Calculations on SrFe2PbO6 (P4/mmm, #123) with GGA-PBE yield a net magnetic moment of 0.73 μB/atom.
Calculations on ordered MgS0.5Se0.5 (R-3m, #166) with mBJ yield a mean electron effective mass of 0.36 m_e.
Calculations on Sn2Si3 (Cm) (-2% biaxial strain in the (001) plane) with GGA-PBEsol (remark: doubtful) yield a density of states within about 0.2 eV of the Fermi level of 0.121 states/eV per atom.
Calculations on ReO3-type MoO3 (Pm-3m, #221) with GGA-PBEsol yield a shear modulus (Hill average) of 116.4 GPa, a Young's modulus (Hill average) of 297.6 GPa, an elastic constant C11 of 574.1 GPa, an elastic constant C12 of 48.93 GPa, an elastic constant C44 of 62.68 GPa and a Poisson's ratio (Hill average) of 0.279.